Task: estimate the PBEsol with a finer k-mesh on r2SCAN+rVV10 geometries result for a shorted capacitor of wurtzite Al0.67Sc0.33N (0001) between Pt(111) electrodes (8 cation planes thick, ordered alloy with zigzag chains of the rarer cation, fcc Pt strained to fit the film, abrupt single-domain model, polarized from bottom to top, with one N moved from the film's outermost layer into the electrode at the top interface, one per 55 Å², neutral cell) (remark: not checked against measurements).
Answer: net energy of relocating that N atom into the electrode 2.84 eV